DFT results

crystal & space group & case & theory & remark & result \\
\hline
beta-gallium oxide & - & complex formed by Ga-site Zr and Ga-site Fe, minimum-energy configuration at every charge state & r2SCAN & not checked against measurements & (+1/0) CTL above the VBM 2.56 eV; ∂(ε(+1/0) − E$_{VBM}$)/∂P 14 meV/GPa; pressure coefficient of the depth of the (+1/0) charge transition level below the conduction band edge 31 meV/GPa \\
zinc-blende gallium arsenide & F$\bar{4}$3m & complex formed by interstitial Li and Ga-site Zn, charge 0, C2v symmetry, atom: the defect's Li, with 4 As, 1 Zn and 5 Ga as neighbours & r2SCAN & - & Einstein wavenumber ν̃_E in the stiffest direction with the remaining atoms held fixed 384 cm⁻¹; single-atom vibrational frequency along the axis of intermediate stiffness with all other atoms frozen 360 cm⁻¹; ν̃_E (softest axis, all other atoms fixed) 344 cm⁻¹ \\